Calculated properties

## monoclinic Cs2BaCd2Se4 [No. 12]
r2SCAN meta-GGA results
effective mass of electrons: 0.27 m0

## orthorhombic Au5Cu6Zn(001) surface [No. 71], 5.9 Å thick
AM05 results
remark: doubtful: it includes the strain energy of another functional's geometry
E_surf: 1.6 J m-2

## triclinic KB2BiO6 [No. 2]
HSE06 hybrid DFT results
a: 4.989 Å
b-axis length: 4.989 Å
length of lattice vector c: 6.898 Å
D_calc: 4.495 g/cm³
mean nearest-neighbor separation: 1.584 Å
mean nearest-neighbour (NN) distance of bismuth for a coordination number of 6: 2.087 Å

## hexagonal WMo2Se2Te4 [No. 187], antimony substitutional on tungsten, 1 of 4 replaced
r2SCAN+rVV10 results
remark: doubtful
total magnetization of the cell: 0.125 μB
largest on-site spin moment: 0.030 μB

## Mg2Pd4Sn3, film with its surfaces parallel to the (001) planes, ~9 Å slab cut parallel to the {0001} planes of the hexagonal parent structure
optB88-vdW results
work function φ: 4.7 eV

## CsHg [P-1], Zn substituting for Hg (9-fold site), 1 in 16
rev-vdW-DF2 results
remark: doubtful: it includes the strain energy of another functional's geometry
ΔE_sub: 0.7 eV

## monoclinic Na2ZnO2 [No. 14], neutral oxygen self-interstitial, 40 atoms per supercell
DD-RSH-CAM results
calculated max. energy gap near EF: 5.151 eV
calculated occupied-unoccupied gap: 5.151 eV

## Heusler TiCo2Al, platinum substitutional on titanium, 1 of 8 replaced
DFT (PBEsol) results
ΔE_sub: 1.5 eV

## monoclinic Cu2Ru3O8(100) surface [No. 12], 14.1 Å thick
DFT-LDA results
remark: doubtful
work function φ: 5.6 eV

## hexagonal SrMgZn [No. 187]
DFT (PBEsol) results
atomic volume: 28 Å3/atom

## hcp Ru [P63/mmc]
BEEF-vdW results
DOS near EF (about ±0.4 eV): 0.830 states/eV per atom

## tetragonal Mg3Pt12Ag [No. 123]
r2SCAN meta-GGA results
DOS near EF (about ±0.4 eV): 0.739 states/eV per atom

## orthorhombic BaCuGa2(001) surface [No. 63], 14.2 Å thick
HSE06 hybrid DFT results
remark: doubtful
DOS near EF (about ±0.2 eV): 0.360 states/eV per atom

## orthorhombic Ca2Pt2Ge [No. 43]
DFT (PBEsol) results
DOS near EF (about ±0.2 eV): 0.401 states/eV per atom
Voigt–Reuss–Hill shear modulus: 34.97 GPa
E_VRH: 91.34 GPa
Poisson's ratio νH in the Hill approximation: 0.306
longitudinal sound velocity vl (polycrystalline): 3.813 km/s
shear sound speed (polycrystalline): 2.015 km/s

## La6IrTe2 [P31m], Se substituting for Te, 1 in 6
DFT (PBEsol) results
DOS near EF (about ±0.4 eV): 0.986 states/eV per atom

## trigonal Sr3NbTi2O9 [No. 164], chlorine substitutional on oxygen (next to 2 Ti), 1 of 27 replaced
HSE06 hybrid DFT results
DOS near EF (about ±0.4 eV): 0.188 states/eV per atom